{"formula": "amorphous In-Zn oxide (In:Zn = 1:5)", "case": "O atom (neighbours In at 2.01 Å (which has 4 O), Zn at 2.01 Å (4 O), Zn at 2.12 Å (4 O), Zn at 2.27 Å (4 O); 2.29 Å from the defect) at an O vacancy (charge 0; the missing O was bonded to 1 In and 3 Zn; nearest metals Zn at 1.7 Å, Zn at 1.9 Å, Zn at 2.0 Å, In at 2.6 Å and Zn at 3.1 Å)", "xc": "LAK ΔSCF on r²SCAN geometries", "remark": "not checked against measurements; a learned potential made the glass; it may ionize in a larger cell", "O 1s core-level binding energy shift relative to the O average in the defect-free film [eV]": -0.39}
{"formula": "amorphous Al2O3 film on amorphous InGaZn4O7", "case": "O atom (bonded to 1 H at 0.99 Å, 1 Zn at 1.97 Å and 1 In at 2.16 Å; bonded to the added H; 6.3 Å into the amorphous InGaZn4O7 from the interface) at N on O's site with added H (charge +3; spin moment 1 μB; 5.8 Å into the amorphous InGaZn4O7 from the interface) in a stack", "xc": "r²SCAN ΔSCF on HSE06 geometries", "remark": "atoms' shifts narrowly missed their lab check; one small model of the interface; the mean of any spin-split line; includes a wider rearrangement of the stack; atoms move off their sites", "ΔEB(O 1s) relative to the same atom in the defect-free system [eV]": 2.14}
{"formula": "hydroxylated m-HfO2(001) at a bridging OH coverage of 7.6 nm⁻²", "case": "O atom (bonded to H and C, and to Hf of the surface; donating an H bond to O) of intact adsorbed iPrOH, areal coverage of 0.95 per square nanometer", "xc": "PBEsol ΔSCF on r²SCAN+rVV10 geometries", "remark": "not checked against measurements", "ΔBE of O 1s with respect to O bonded to H and C in isolated gas-phase iPrOH [eV]": -0.23}
{"formula": "hydroxylated h-La2O3(0001) with 10.0 OH nm⁻²", "case": "surface O atom (bonded to 2 H and La; donating an H bond to O; 0.1 Å above the adsorbate-free surface's top heavy atom) beside intact adsorbed acetylacetone (enol), areal coverage of 0.83 per square nanometer", "xc": "r²SCAN ΔSCF on r²SCAN+rVV10 geometries", "remark": "its lab check passed, but had no case like this; one of several forms of this termination; the surface is metastable, as it has a lower form; the substrate's O line converged slowly; at best metastable, as a reacted form is lower; a bond of the surface opens; a little less sure, as it converged slowly", "O 1s core-level shift with respect to the substrate line [eV]": 4.88, "final-state relaxation term in BE(O 1s) − BE(substrate O 1s) [eV]": 2.19}